C49 ZrSi2, r2SCAN structure, axes c < a < b
functional: PBEsol + Boltzmann transport with a constant mean free path
remark: not checked against measurements
transverse ordinary magnetoresistance Δρ/ρ0 (three-axis mean, B × mean free path = 100 T·nm): 1.5 %
transverse ordinary magnetoresistance Δρ/ρ0 (three-axis mean, B × mean free path = 1000 T·nm): 48 %
orbital contribution to the longitudinal magnetoresistance at Bλ = 100 T nm, averaged over x, y and z: 0.90 %
orbital contribution to the longitudinal magnetoresistance at Bλ = 1000 T nm, averaged over x, y and z: 27 %

an adlayer of iPr-dad on Ni(111), 1.32 nm² cell, iPr-dad: 1,4-diisopropyl-1,4-diazabutadiene
functional: rev-vdW-DF2
remark: a forced packing, past saturation
work function of the adsorbate-covered surface at 3.0 per nm²: 3.36 eV
mean net charge per adsorbate from Bader analysis, coverage 3.0 per nm²: -0.55 e

pair of neutral B and As atoms in vacuum, lowest electronic state found, classical scattering by the repulsive part of the potential, by centre-of-mass energy
functional: scalar-relativistic ωB97M-V
remark: not checked against measurements
momentum-transport cross section for collisions at 100 eV: 2.12 Å²
momentum-transport cross section for collisions at 300 eV: 1.13 Å²
momentum-transport cross section for collisions at 1000 eV: 0.517 Å²
momentum-transport cross section for collisions at 3000 eV: 0.206 Å²

Ge(100)-(2×1) with one OH and one H per dimer, all OH on the same side of the dimer row, reaction O-H* + GaMe3 → O-GaMe2* + CH4 (first ligand exchange), 1.28 nm² cell
functional: r2SCAN+rVV10
remark: this method missed its lab check on barriers
barrier height referenced to the adsorbed state: 0.99 eV
relative energy of the transition state (zero = separated reactants): -0.07 eV
reverse activation barrier measured from the adsorbed final state: 1.48 eV
ΔE‡_overall, largest rise from any state to a subsequent one, desorption step included: 0.99 eV

gallium zinc oxide (amorphous, 1 Ga per 2 Zn), Ga atom (neighbours O at 1.81, 1.84, 1.90 and 1.95 Å; nearest metal Zn at 2.79 Å; 4.5 Å from the defect) at an O vacancy holding one H (charge 0; as H on metal; the missing O was bonded to 1 Ga and 3 Zn; nearest metals Ga at 1.8 Å, Zn at 2.1 Å, Zn at 2.2 Å, Zn at 3.0 Å and Ga at 3.3 Å)
functional: LAK on r2SCAN geometries
remark: a learned potential made the glass; this form is never the stable one in HSE06
site-projected s spin magnetisation (PAW sphere): 0.002 electrons
p-orbital spin population in the atom's PAW sphere: 0.002 electrons
d spin density integrated over the atom's PAW sphere: 0.001 electrons

indium gallium oxide (amorphous, 3 In per 1 Ga), Ga atom (neighbours O at 1.80, 1.85 and 1.88 Å; H at 1.58 Å; nearest metal In at 2.99 Å; 1.58 Å from the defect) at an O vacancy holding one H (charge -1; as H on metal; the missing O was bonded to 1 In and 2 Ga; nearest metals Ga at 1.8 Å, In at 2.0 Å, Ga at 2.7 Å, Ga at 3.0 Å and Ga at 3.5 Å)
functional: r2SCAN
remark: such values missed their lab check; a learned potential made the glass; it may ionize in a larger cell; metals trap two of the electrons, and in HSE06 such forms are almost never as stable as charge +1
⁷¹Ga quadrupole coupling C_Q (eQV_zz/h): 14.5 MHz
ηQ: 0.65

wurtzite GaN with 8.33% Mg and 8.33% Hf on the cation sublattice, (0001) film at +2% biaxial strain, one quasi-random Ga40Mg4Hf4N48 cell
functional: r2SCAN+rVV10
average Born effective charge of N perpendicular to the c axis: -2.69 e
mean Born dynamical charge of N along [0001] or [001] (c axis): -2.86 e

h-BN (space group P63/mmc), Re_B center
functional: r2SCAN+rVV10
remark: the spin is unsure
number of unpaired spins in charge state +2: 2
number of unpaired spins in charge state +1: 1
number of unpaired spins in charge state 0: 0.0
number of unpaired spins in charge state -1: 1
local magnetic moment on the Re atom in charge state +2, within its PAW sphere: 1.50 μB
local magnetic moment on the Re atom in charge state +1, within its PAW sphere: 0.77 μB

ZnInGaO4 (space group R3m), vanadium at the Ga position, ordered model, charge +2, no free-carrier scattering, 1e20 defects/cm³, averaged over directions
functional: r2SCAN + T-matrix and Boltzmann transport
remark: this method missed its lab check on dopants that give free carriers; the defect's scattering is probably a little low; the real, disordered material conducts heat much less well
κ_lat at room temperature with the defect modeled as a pure force-constant perturbation: 22.5 W m⁻¹ K⁻¹

bare W(110), reaction Hf(NMe2)4 → C8H23HfN4* + H* (by C-H scission; Hf(NMe2)4 = tetrakis(dimethylamido)hafnium) at a full inhibitor layer of butylamine (bound by BuNH2 → C4H10N* + ½ H2; 6.1 per nm²), less one molecule per cell,, 1.48 nm² cell, gas at 10 Pa
functional: transition-state theory on rev-vdW-DF2//r2SCAN+rVV10
remark: not checked against measurements; from a constrained structure, not a true saddle; the final products' energy is unknown; with estimated vibrations
log10 of the net rate per site in s⁻¹ at 150 °C, ignoring competing reactions: -62.7
log10 of the net rate per site in s⁻¹ at 250 °C, ignoring competing reactions: -52.0
log10 of the net rate per site in s⁻¹ at 350 °C, ignoring competing reactions: -44.7

In- and Nb-codoped o-ZrO2 (Pca2₁), In at 12.5% and Nb at 12.5% of the cation sublattice, stress-free, one quasi-random Zr24In4Nb4O64 cell, uniform polarization reversal with the polar and spacer layers swapping roles
functional: r2SCAN+rVV10
remark: not checked against measurements
polarization reversal barrier: 37.0 meV per formula unit
energy offset of the reversed-polarization state from the starting state, without dopant migration: 0.9 meV per formula unit
switched charge density along c divided by two (Ps): 53.1 μC cm⁻²

asymmetric 40.5° grain boundary (5 -14 3)/(-5 -13 6) (Σ23) in fcc Cu
functional: r2SCAN
radius of the largest empty sphere, measured to the nearest nucleus: 2.00 Å

quartz (SiO2) (space group P3221), Cu_Si center, charge 0, spin 3/2, about C2 symmetry, nucleus: Si with 4 O at 1.61 to 1.63 Å, 3.11 Å from the atom with the most spin, mean of 2 alike, the lower in isotropic coupling's size of 2 such
functional: PBEsol on HSE06 geometries
spin density integrated over the atom's Voronoi cell: 0.010 electrons

aqueous [Zr(C2H3O2)(OH)4(H2O)]⁻, distorted octahedral, singlet, ligand bound by 1 carboxyl O; ligand, in any protonation state: acetate
functional: B3LYP-D4/C-PCM with no outer waters
O–H distance for the bond involving the most positive hydrogen atom: 0.970 Å
ZPE correction: 322.2 kJ/mol
Zr coordination number: 6

Σ3 (110) twist grain boundary in fcc Ir
functional: r2SCAN
radius of the largest interstitial hole, to the nearest nucleus: 2.08 Å

gas-phase reaction Hf(tBu)(OMe)3 → Hf(OMe)3 + tBu
functional: ωB97M-V//PBE0-D3(BJ)
remark: not checked against measurements
bond dissociation energy at 298 K (as an enthalpy): 274.9 kJ/mol
ΔG (298 K, 1 bar): 208 kJ/mol
ΔG (500 K, 1 bar): 161 kJ/mol
ΔG (700 K, 1 bar): 114 kJ/mol

H-covered Si(111), reaction H* + H* → H2(g) (recombinative desorption) at two neighbouring top atoms (Si-H and Ge-H), 1.15 nm² cell
functional: transition-state theory on r2SCAN+rVV10
remark: this method missed its lab check on barriers
base-10 logarithm of the barrier-crossing rate constant in s⁻¹ at 400 °C: -1.7
base-10 logarithm of the barrier-crossing rate constant in s⁻¹ at 600 °C: 1.9
base-10 logarithm of the barrier-crossing rate constant in s⁻¹ at 800 °C: 4.2
base-10 logarithm of the barrier-crossing rate constant in s⁻¹ at 1000 °C: 5.7

oxidation of the silicon model compound Si(SiH3)2F–H at the Si–H bond with HO2⁻ in water, 3 further explicit waters, etchant at 1 mol/L, multistep oxidation
functional: PBE0-D3(BJ)/SMD//B3LYP-D4
remark: this method missed its lab check; no saddle was found, so a constrained structure stands in for it
ΔG‡(TS1) vs. separated reactants (Si–O formation, 25 °C): 21.4 kJ/mol

amorphous phase of In-Ga-Zn-O with 1:3:6 cation stoichiometry, Ga atom (neighbours O at 1.85, 1.91 and 1.92 Å; nearest metal Ga at 3.11 Å; 1.71 Å from the defect) with the most spin in its sphere at an O vacancy (charge +1; the missing O was bonded to 1 In, 2 Ga and 1 Zn; nearest metals Ga at 1.7 Å, Zn at 2.2 Å, In at 2.6 Å, Ga at 2.8 Å and Ga at 3.1 Å)
functional: r2SCAN
remark: not checked against measurements; a learned potential made the glass; this method's Ga and In couplings were 30 to 70% too small in two measured radicals; the isotropic part lacks core polarization; this form is never the stable one in HSE06
isotropic average Tr(A)/3 of the ⁶⁹Ga hyperfine tensor: 2292 MHz
gallium-69 principal hyperfine value of least magnitude: 2231 MHz
intermediate-magnitude ⁶⁹Ga A-tensor principal component: 2234 MHz
gallium-69 principal hyperfine parameter A of largest magnitude: 2412 MHz

gas-phase dissociative ionization e⁻ + BaMe → Ba⁺ + CH3 + 2 e⁻
functional: r2SCAN-D4//ωB97X-D3(BJ)
remark: not checked against measurements
thermodynamic threshold energy at 0 K: 6.96 eV

the reaction Ru(EtCp)* + O* → Ru(cyclo[C(CHCH3)CHCHCHCH])* + OH* on Ru(0001)
functional: rev-vdW-DF2
remark: the barrier may be too low, as DFT didn't follow the whole path
r(C···H) of the scissile bond in the transition structure: 1.55 Å
forming H-O bond distance at the TS: 1.09 Å
absolute value of the transition-state imaginary frequency, frozen slab: 522 cm-1
total net Bader charge of the adsorbed species in the TS geometry: -0.52 e
ZPE correction to Ea,fwd: -0.16 eV

In-site Na in free-standing InSe single layer
functional: r2SCAN+rVV10
remark: the same atoms are lower as another defect; one charge is never the lowest in HSE06 (negative U); such values missed their lab check
(2+/+) level relative to the valence band maximum: -0.10 eV
(2+/+) level's depth below the conduction band minimum: 2.17 eV
vacuum-referenced (+2/+1) charge transition level: -6.37 eV
(+/0) level relative to the valence band maximum: -0.30 eV
(+/0) level's depth below the conduction band minimum: 2.37 eV
vacuum-referenced (+1/0) charge transition level: -6.57 eV

Ba2BiSb2 (space group Immm), r2SCAN structure, axes a < b < c
functional: r2SCAN + Boltzmann transport with a constant mean free path
remark: this method missed its lab check; without dispersion, so weakly bound layers or chains may lie too far apart; a component's sign depends on the scattering that is assumed; so anisotropic that a polycrystal's value can lie far from the mean
initial slope dρ_H/dB of the ordinary Hall resistivity for B ∥ a at 295 K (negative if electron-like): 2.20 ×10⁻¹⁰ m³/C
low-field ordinary Hall constant at 295 K for a field applied along the b direction (positive if hole-like): 30.3 ×10⁻¹⁰ m³/C
normal Hall coefficient at 295 K in a weak magnetic field parallel to c (negative for n-type conduction): 8.92 ×10⁻¹⁰ m³/C
orientationally averaged weak-field ordinary Hall coefficient at 295 K: 13.8 ×10⁻¹⁰ m³/C

gas-phase H2O activation by Ru(CO)4 through oxidative addition to yield RuH(OH)(CO)4
functional: CCSD(T)//ωB97X-D3(BJ)
remark: the same calculation in ωB97M-V missed its lab check on activation energies; its basis overbinds saddles with such heavy atoms, so the barrier is probably too low
activation enthalpy at 298 K relative to the separated reactants on the singlet surface: 79.6 kJ/mol

the reaction Ir(CH2CHCH)(CO)3* → Ir(CO)3* + CH2CHCH* on Si-terminated IrSi(011) (axes b < a < c)
functional: rev-vdW-DF2
remark: this method missed its lab check; a lower path, on which other bonds change too, may exist
activation barrier relative to the adsorbed reactant: 0.75 eV

scission of surface-bound Al(CH2CHCH2)I into surface-bound AlI and CH2CHCH2 on the Al/Co termination of CoAl(110)
functional: rev-vdW-DF2
remark: this method puts whole depositions too far uphill
ΔE of reaction with adsorbates at infinite separation: -0.15 eV

Ta(CO)2 on Si-terminated TaSi2(10-12)
functional: optB88-vdW//rev-vdW-DF2
remark: the same calculation in rev-vdW-DF2 missed its lab check
E_f (vs. Ta(s), CH4(g), H2O(g), H2(g)): 2.66 eV

the reaction CH3N(CH3)CHC(CH3)O* → CH3N(CH)CH3* + CH3CO* on Ni-terminated δ-Ni2Si(100) (axes b < a < c)
functional: optB88-vdW//rev-vdW-DF2
remark: the same calculation in rev-vdW-DF2 missed its lab check
activation barrier relative to the adsorbed reactant: 1.35 eV

gaseous tris(dimethylamido)gallium (Ga(NMe2)3), N atom (bonded to 2 C and Ga; one of 3 alike), isolated molecule
functional: PBEsol ΔSCF on r2SCAN+rVV10 geometries
remark: its lab check passed, but lacked some of these elements
N 1s binding energy (referenced to the vacuum level, calibrated to one measured line): 403.71 eV
N 1s binding energy shift relative to N bonded to 3 H in gas-phase NH3: -1.81 eV

amorphous In-Ga-Zn oxide (In:Ga:Zn = 2:2:1), Zn atom (bonded to 5 O; to 6 O without the defect; 2.67 Å from the defect) at interstitial H (charge -1; as a hydroxyl; nearest metals Zn at 2.3 Å, Zn at 2.4 Å, Ga at 2.7 Å, Zn at 2.7 Å and Ga at 2.7 Å)
functional: HSE06 on r2SCAN geometries
remark: such values missed their lab check; a learned potential made the glass; the structure isn't a minimum in HSE06; metals trap two of the electrons, and in HSE06 such forms are almost never as stable as charge +1
C_Q(⁶⁷Zn): -29.1 MHz

the reaction NH3* → NH2* + H* on Al/Ir-terminated IrAl(110)
functional: rev-vdW-DF2
remark: this method missed its lab check
activation barrier relative to the adsorbed reactant: 1.06 eV
transition-state energy referenced to the vapor-phase reactant: 0.12 eV

fragmentation of adsorbed RuO(OH) into RuO and OH adspecies on Al-terminated RuAl(100)
functional: optB88-vdW//rev-vdW-DF2
remark: this method puts whole depositions too far uphill
ΔE of reaction with adsorbates at infinite separation: 0.01 eV